Computed values

With GGA-PBEsol, we obtain for wurtzite MgTe a structural energy difference relative to the R3m form of -0.84 meV per atom.
With r2SCAN+D3(BJ)-ATM, we obtain for monoclinic Cs₂F₄KTl (Cm, No. 8) a hole effective mass (harmonic mean over directions) of 1.101 m_e, a maximum zone-centre vibrational frequency of the computational cell of 222.8 cm⁻¹ and a mixing enthalpy with respect to R3m Cs₃TlF₄ and R3m K₃TlF₄ of 32.62 meV per atom.
Calculations on tetragonal Al₃Cu₃MoNb (P4mm, No. 99) with AM05 yield a V/N of 14.1 Å^3/atom.
With r²SCAN, we obtain for cubic Co₂NbZn (Fm3̄m, No. 225) (+2.4% (001) biaxial strain, out-of-plane dimension fixed) (remark: without LO-TO splitting) an ω_max(Γ) of 213 cm⁻¹.